| compound | space group | system | theory | V/N [Å³ per atom] |
|---|---|---|---|---|
| orthorhombic Co₃IrSi₈ | Cmmm | - | GFN1-xTB (tight binding) | 14.4 |
| tetragonal Ga₅H₉ | I4mm | at a pressure of 1 GPa | r²SCAN+D3(BJ) | 14.3 |